Calculations on a dilute Y impurity in hR24-WB₃ with r²SCAN yield a solution energy of Y on the B site of 1.25 eV, a B-site substitutional solution enthalpy of Y at solute saturation of 3.96 eV, a volume change per Y atom substituting for B of 10.0 Å³ and an Y–vacancy binding energy for Y on the B site of 1.33 eV.